monoclinic Ga2O3, magnesium–magnesium complex (Mg_Ga–Mg_Ga), charge 0, spin 1, on the Ga site with 4 O at a mean 1.84 Å and the Ga site with 6 O at a mean 2.00 Å, about C1 symmetry, nucleus: Ga with 4 O at 1.82 to 1.88 Å, 1.88 Å from the atom with the most spin / PBEsol on HSE06 geometries (remark: the isotropic part lacks core polarization) / ⁶⁹Ga isotropic hyperfine coupling: -33.3 MHz / ⁶⁹Ga anisotropic hyperfine parameter b (A∥ = a + 2b): -0.74 MHz
wurtzite GaN, beryllium–indium complex (Be_Ga–In_Ga), charge 0, spin 1/2, about C1 symmetry, nucleus: Ga with 4 N at 1.91 to 1.94 Å, 1.94 Å from the atom with the most spin / r2SCAN on HSE06 geometries (remark: the isotropic part lacks core polarization; in a test radical the isotropic part was over 25% off the all-electron value) / ⁶⁹Ga isotropic hyperfine coupling: -96.3 MHz / ⁶⁹Ga anisotropic hyperfine parameter b (A∥ = a + 2b): -0.54 MHz
zinc-blende GaAs, iron interstitial (Fe_i), charge +1, spin 3/2, about C3v symmetry, nucleus: Ga with 4 As at 2.45 to 2.47 Å, 4.74 Å from the atom with the most spin, mean of 3 alike / DD-PBE0 on HSE06 geometries (remark: the isotropic part lacks core polarization) / ⁶⁹Ga isotropic hyperfine coupling: 6.47 MHz / ⁶⁹Ga anisotropic hyperfine parameter b (A∥ = a + 2b): 0.55 MHz
zinc-blende GaP [F-43m, #216], magnesium–magnesium complex (Mg_Ga–Mg_Ga), charge -1, spin 1/2, about C2v symmetry, nucleus: Ga with 4 P at 2.31 to 2.37 Å, 2.31 Å from the atom with the most spin, mean of 2 alike / PBEsol on HSE06 geometries (remark: probably depends on the cell's size; the isotropic part lacks core polarization) / ⁶⁹Ga isotropic hyperfine coupling: -24.3 MHz / ⁶⁹Ga anisotropic hyperfine parameter b (A∥ = a + 2b): -0.99 MHz